Crystal & System & Functional & Remark & Result \\
\hline
rearranged form of hydroxylated hexagonal La2O3(0001), with OH, after replacing 7.5 OH per nm² by Cl & reaction OH(surface) + 1/2 Cl2(g) → Cl(surface) + 1/2 O2(g) + 1/2 H2(g), 1.20 nm² cell & RPBE//r2SCAN+rVV10 & not checked against measurements; a rebuilt layer, which a real surface needn't reach & ΔEr averaged over coverage from 0 to this value 0.83 eV \\
2D MoS₂ (one monolayer thick) after swapping 2.9 S atoms per square nanometre for O & reaction S(surface) + H2O(g) → O(surface) + H2S(g), periodic surface cell, 1.40 nm² in area & rev-vdW-DF2//r2SCAN+rVV10 & not checked against measurements & ΔEr averaged over coverage from 0 to this value 1.16 eV; ΔEr averaged over the coverage interval starting at 0.7 nm⁻² and ending at this coverage 1.17 eV \\
rearranged form of bare C54-TiSi2(001), after adsorbing 11.5 Cl per nm² & reaction 1/2 Cl2(g) → Cl(surface), 1.57 nm² cell & r2SCAN+rVV10 & not checked against measurements; a rebuilt layer, which a real surface needn't reach & ΔEr averaged over coverage from 0 to this value -2.24 eV; ΔEr averaged over the coverage interval starting at 7.7 nm⁻² and ending at this coverage -1.81 eV \\
(2×1)-reconstructed Si₀.₅Ge₀.₅(100) surface with every dimer atom capped by a single Cl, after adsorbing 6.5 × 10¹⁴ O atoms/cm² & reaction H2O(g) → O(surface) + H2(g), periodic surface cell, 1.23 nm² in area & RPBE//r2SCAN+rVV10 & r2SCAN+rVV10 missed its lab check on metals; a rebuilt layer, which a real surface needn't reach; one random arrangement of the alloy & ΔEr averaged over coverage from 0 to this value -0.85 eV \\